First-principles data

reaction [PtCl₃(H₂O)]⁻ + Cl⁻ ⇌ [PtCl₄]²⁻ + H₂O in aqueous solution by ωB97M-V/SMD//B3LYP-D4 with 12 explicit outer waters plus a DLPNO-CCSD(T) correction found without them (remark: the same calculation in ωB97M-V/SMD missed its lab check; the method's mean absolute error on like measurements is 2.3 log units) → log10 of the stability constant at 25 °C 0.2